Compound	Symmetry	Functional	Remark	Result
Mg<sub>7</sub>S<sub>2</sub>Se<sub>2</sub>Te<sub>3</sub>	C2/m, #12	GGA-PBEsol	-	hole eff. mass (directional harmonic avg.) 0.391 m_e
Ca2Bi2O7	C2/m	r2SCAN+D3(BJ)	doubtful	hole eff. mass (directional harmonic avg.) 2.565 m_e
PdTeO3	P21/m	mBJ	-	hole eff. mass (directional harmonic avg.) 1.752 m_e
NaGaS<sub>2</sub>	P-3m1, #164	WC+SOC	-	hole eff. mass (directional harmonic avg.) 0.564 m_e
LuAgOSe	P4/nmm, #129	GGA-PBEsol	doubtful	hole eff. mass (directional harmonic avg.) 0.333 m_e
Na2TiCl6	P-3m1	GGA-PBEsol	-	hole eff. mass (directional harmonic avg.) 1.614 m_e
CdAl<sub>2</sub>SeTe<sub>3</sub>	P1, #1	vdW-DF-cx	doubtful	hole eff. mass (directional harmonic avg.) 0.379 m_e
Al4BAs3Sb2	Cm	r²SCAN	-	hole eff. mass (directional harmonic avg.) 0.247 m_e
ZnGa<sub>2</sub>O<sub>4</sub>	Imma, #74	r2SCAN+D4	doubtful	hole eff. mass (directional harmonic avg.) 1.726 m_e
CsCd4P3	P4/mmm	r²SCAN	-	hole eff. mass (directional harmonic avg.) 0.315 m_e
Sr2CuO2I	R-3m	GGA-PBEsol	doubtful	hole eff. mass (directional harmonic avg.) 8.104 m_e
Cs<sub>4</sub>KNaAt<sub>6</sub>	C2/m, #12	GGA-PBEsol	doubtful	hole eff. mass (directional harmonic avg.) 1.039 m_e
La<sub>2</sub>Sn<sub>2</sub>S<sub>3</sub>OCl<sub>2</sub>	Pm, #6	GGA-PBEsol	-	hole eff. mass (directional harmonic avg.) 1.372 m_e
La<sub>2</sub>HfZrN<sub>2</sub>O<sub>4</sub>	C2, #5	r²SCAN	-	hole eff. mass (directional harmonic avg.) 1.238 m_e; maximum phonon frequency at Γ (simulation cell) 826.8 cm⁻¹; ΔH<sub>mix</sub> relative to LaHfNO<sub>2</sub> (I212121) and LaZrNO<sub>2</sub> (I212121) 0.045 meV per atom
InAsS<sub>3</sub>Se	P1, #1	MGGAC	-	hole eff. mass (directional harmonic avg.) 1.013 m_e
Ag<sub>2</sub>Bi<sub>2</sub>SeSF<sub>4</sub>	Amm2, #38	LDA	doubtful: it relaxed to a cell whose proportions differ from the given one's by over 8%	hole eff. mass (directional harmonic avg.) 1.412 m_e
Li2InGaSe4	I-42m	r2SCAN+SOC	-	hole eff. mass (directional harmonic avg.) 0.462 m_e
In<sub>3</sub>PAs<sub>2</sub>	P6<sub>3</sub>mc, #186	r²SCAN	-	hole eff. mass (directional harmonic avg.) 0.086 m_e
Tl<sub>2</sub>CaF<sub>4</sub>	I4/mmm, #139	r²SCAN	-	hole eff. mass (directional harmonic avg.) 1.872 m_e
Mg<sub>2</sub>HgZn<sub>5</sub>S<sub>8</sub>	P3m1, #156	SG4	-	hole eff. mass (directional harmonic avg.) 0.532 m_e
Si3H12GaN	R3m	rVV10	doubtful	hole eff. mass (directional harmonic avg.) 2.262 m_e
Sn<sub>2</sub>SiS<sub>3</sub>Se<sub>3</sub>	P3m1, #156	LDA	doubtful: the gap is so narrow that the bands may be inverted	hole eff. mass (directional harmonic avg.) 0.532 m_e
NaMgVO<sub>4</sub>	Cmcm, #63	r²SCAN	-	hole eff. mass (directional harmonic avg.) 2.780 m_e
SnZnS<sub>2</sub>	C2, #5	r²SCAN	-	hole eff. mass (directional harmonic avg.) 0.592 m_e
Mg<sub>3</sub>Zn<sub>3</sub>SSe<sub>2</sub>Te<sub>3</sub>	Pm, #6	GGA-PBEsol	-	hole eff. mass (directional harmonic avg.) 0.354 m_e; G<sub>Hill</sub> 18.29 GPa; Young's modulus (Voigt–Reuss–Hill average) 48.81 GPa; maximum phonon frequency at Γ (simulation cell) 318.9 cm⁻¹; ΔH<sub>mix</sub> relative to Zn<sub>6</sub>SSe<sub>2</sub>Te<sub>3</sub> (Pm) and Mg<sub>6</sub>SSe<sub>2</sub>Te<sub>3</sub> (Pm) 15.58 meV per atom; polycrystalline Poisson's ratio ν (Hill average) 0.334
Ga<sub>2</sub>AlSb<sub>2</sub>As	Imm2, #44	mBEEF	-	hole eff. mass (directional harmonic avg.) 0.125 m_e
FrPdH	Cmcm, #63	optB88-vdW	doubtful	hole eff. mass (directional harmonic avg.) 1.521 m_e
Mg<sub>4</sub>SiGeO<sub>8</sub>	F-43m, #216	r²SCAN	-	hole eff. mass (directional harmonic avg.) 2.122 m_e; maximum phonon frequency at Γ (simulation cell) 804.8 cm⁻¹; ΔH<sub>mix</sub> relative to Mg<sub>2</sub>SiO<sub>4</sub> (Fd-3m) and Mg<sub>2</sub>GeO<sub>4</sub> (Fd-3m) 4.928 meV per atom
Zn5CdS2Se4	P1	r²SCAN	-	hole eff. mass (directional harmonic avg.) 0.316 m_e
Cs<sub>3</sub>TaSe<sub>2</sub>Po<sub>2</sub>	Fmm2, #42	mTASK	doubtful	hole eff. mass (directional harmonic avg.) 1.585 m_e
Pb<sub>3</sub>CdSnS<sub>5</sub>	R3m, #160	r2SCAN+rVV10	-	hole eff. mass (directional harmonic avg.) 0.258 m_e
AlPO<sub>3</sub>Se	P1, #1	GGA-PBEsol	-	hole eff. mass (directional harmonic avg.) 2.430 m_e; G<sub>Hill</sub> 20.56 GPa; Young's modulus (Voigt–Reuss–Hill average) 48.07 GPa; polycrystalline Poisson's ratio ν (Hill average) 0.169; isotropic aggregate V<sub>P</sub> 4.260 km s⁻¹